Crystal, Symmetry, Theory, Remark, Excess enthalpy over a mechanical mixture of Cm SbScSe2Te and Cm SbScS2Te [meV/atom]
Sb2Sc2Se3STe2, Cm, LDA, doubtful: it includes the strain energy of another functional's geometry, -8.817